Within HSE06, Al at the Ge position (AlGe) in La2Ni2GeAs in No. 187 (1-in-4 replacement) is found to have a density of states N(E) averaged over approximately E_F ± 0.4 eV of 0.432 states/eV per atom.

A neutral P vacancy (VP) (site 1 of 4) in ordered In0.5Al0.5P0.5Sb0.5 in No. 8 (32-atom cell, chemical potentials of the pure elements) was studied in MACE-MPA-0+D3(BJ) (machine-learned potential), where its ΔE_f equals 1.60 eV.

A neutral Si vacancy (VSi) (9-fold site) in YRh6Si4 in No. 187 (33-site supercell) was studied in HISS, where its density of states N(E) averaged over approximately E_F ± 0.4 eV equals 0.292 states/eV per atom.

Neutral antisite N on the C sublattice (NC) in Hf4Ti2CN5 in No. 156 (48-atom cell, chemical potentials of the pure elements) was studied in SOGGA, where its ΔE_f equals -2.03 eV.

Sb at the S position (SbS) (site 2 of 5) in ordered Cd0.125Zn0.875S0.625Se0.375 in No. 156 (1-in-15 replacement) was studied in RS-DDH, where its calculated HOMO-LUMO energy gap ΔE_HL equals 0.000 eV.

A neutral Au vacancy (next to 6 Bi and 2 Rh) in RhAu2Bi4 in C2/m (28-atom cell) was studied in BEEF-vdW, where its density of states N(E) averaged over approximately E_F ± 0.4 eV equals 0.504 states/eV per atom.

Within HSE06, Ba2UMnS5O in No. 107 is found to have an average electron effective mass of 1.55 mₑ.

Within HSE06, ordered In0.25Al0.125Ga0.625Sb0.25As0.75 in No. 42 is found to have an atomic volume of 25.8 Å³ per atom.